Simulation summary

5-layer stack of BN in Ab Bc Ca Ac Cb stacking, site order: bottom to top, uppercase = anion
functional: HSE06 on r2SCAN+rVV10 geometries
remark: not checked against measurements
CB edge position (M point) vs. top vacuum level: -0.917 eV
layer-resolved CBM weight (layer 1, numbered bottom to top): 3 %
layer-resolved CBM weight (layer 2, numbered bottom to top): 16 %
layer-resolved CBM weight (layer 3, numbered bottom to top): 35 %
layer-resolved CBM weight (layer 4, numbered bottom to top): 34 %
layer-resolved CBM weight (layer 5, numbered bottom to top): 11 %

a 5-layer stack of WS2 in AbA BcB CaC BcB CbC stacking, sites lettered from the bottom, anions in capitals
functional: HSE06 on r2SCAN+rVV10 geometries
remark: not checked against measurements
K-valley conduction band edge Ec relative to the vacuum level on the upper side: -3.848 eV
layer-resolved CBM weight (layer 1, numbered bottom to top): 100 %
layer-resolved CBM weight (layer 2, numbered bottom to top): 0.00 %
layer-resolved CBM weight (layer 3, numbered bottom to top): 0.00 %
layer-resolved CBM weight (layer 4, numbered bottom to top): 0.00 %
layer-resolved CBM weight (layer 5, numbered bottom to top): 0.00 %

a 5-layer stack of WSe2 in AbA CaC BcB CbC BcB stacking, sites lettered from the bottom, anions in capitals
functional: r2SCAN+rVV10
remark: not checked against measurements
conduction-band minimum (CBM) located 0.53 of the way from Γ to K, measured from the upper-surface vacuum level: -3.827 eV
layer-resolved CBM weight (layer 1, numbered bottom to top): 2 %
layer-resolved CBM weight (layer 2, numbered bottom to top): 12 %
layer-resolved CBM weight (layer 3, numbered bottom to top): 34 %
layer-resolved CBM weight (layer 4, numbered bottom to top): 37 %
layer-resolved CBM weight (layer 5, numbered bottom to top): 15 %

5-layer stack of MoS2 in AbA BcB CaC AcA BaB stacking, site order: bottom to top, uppercase = anion
functional: rev-vdW-DF2 with spin-orbit coupling
remark: not checked against measurements
conduction-band minimum (CBM) located 0.53 of the way from Γ to K, measured from the upper-surface vacuum level: -4.572 eV
layer-resolved CBM weight (layer 1, numbered bottom to top): 27 %
layer-resolved CBM weight (layer 2, numbered bottom to top): 36 %
layer-resolved CBM weight (layer 3, numbered bottom to top): 24 %
layer-resolved CBM weight (layer 4, numbered bottom to top): 10 %
layer-resolved CBM weight (layer 5, numbered bottom to top): 3 %